Simulation summary

CaTi2O5 (010) (space group No. 55), terminated by half a layer of Ti2O2, with O beneath, from the bulk band edges; r²SCAN; ionization potential (IP): 7.9 eV
olivine-type Mg2SnSe4 (100), Mg-terminated, with 2 Se beneath, from the bulk band edges; HSE06; ionization potential (IP): 7.0 eV
Hg2(H4TeO6)(H6TeO6)·2H2O (010) (space group No. 2), O-terminated, with H (out of HO), H, O (out of HO), O, H (out of HO), H2Te, O (out of HO) and O beneath, from the bulk band edges; HSE06; ionization potential (IP): 7.0 eV
alpha-strontium cyanamide (100) (space group No. 62), N-terminated, with C beneath, from the bulk band edges; HSE06; ionization potential (IP): 5.5 eV
NaCr3O8 (112) (space group No. 12), O-terminated, with O beneath, from the bulk band edges; r2SCAN+U; ionization potential (IP): 7.5 eV
CuV3O8 (001) (space group No. 2), Cu-terminated, with O beneath, from the bulk band edges; r²SCAN; ionization potential (IP): 5.9 eV
β-rubidium oxalate (021), O-terminated, with Rb beneath, from the bulk band edges; r²SCAN; ionization potential (IP): 5.4 eV
KSn2Br5 (101) (space group No. 140), terminated by half a layer of Br, with Br and Sn beneath, from the bulk band edges; HSE06; ionization potential (IP): 6.7 eV
CaSiTeO6 (space group P312), (0001) surface, ending in half a plane of Ca over 3 O, from the bulk band edges; r²SCAN; ionization potential (IP): 5.1 eV
La3IrO7 (101) (space group No. 63), O-terminated, with O and O beneath, from the bulk band edges; r²SCAN; ionization potential (IP): 5.0 eV
Ba2CoGe2O7 (110) (space group No. 113), Ba-terminated, with 2 O beneath, from the bulk band edges; r2SCAN+U; ionization potential (IP): 3.9 eV
AgBi2F12 (001) (space group No. 2), F-terminated, with F and BiF beneath, from the bulk band edges; HSE06; ionization potential (IP): 11.1 eV